a-HfO2 (6.7 OH/nm²), tetrakis(dimethylamido)hafnium adsorbed on a full inhibitor layer of 1,2-ethanedithiol (bound by ethanedithiol + OH* → C2H5S2* + H2O; 3.3 per nm²), cell footprint 1.19 nm² by transition-state theory on r2SCAN+rVV10 (remark: not checked against measurements; one patch of a glass that a learned potential made; with estimated vibrations) → activation energy for molecular desorption from the Arrhenius equation at 250 °C 0.79 eV, log10 of the prefactor of molecular desorption in s⁻¹ at 250 °C 20.5, common logarithm of k_des in s⁻¹ for the molecularly adsorbed species leaving intact at 150 °C 11.0, common logarithm of k_des in s⁻¹ for the molecularly adsorbed species leaving intact at 250 °C 12.9